DFT results

amorphous InGaZnO4 cooled from the melt at 3 K/ps, O atom (bonded to 1 Ga and 3 Zn; 2.58 Å from the defect) at interstitial H (charge -1; as H on metal; nearest metals Zn at 1.8 Å, In at 2.0 Å, In at 2.4 Å, Ga at 2.7 Å and Ga at 2.7 Å) | HSE06 on r2SCAN geometries (remark: such values missed their lab check; a learned potential made the glass; usually not the lowest form at this charge) | C_Q(¹⁷O) 1.87 MHz